Simulation summary

## intermetallic Pd₂Sn₃(0001) surface [P6₃/mmc, #194], 6.5 Å thick
PBEsol results
remark: doubtful
work function φ: 3.91 eV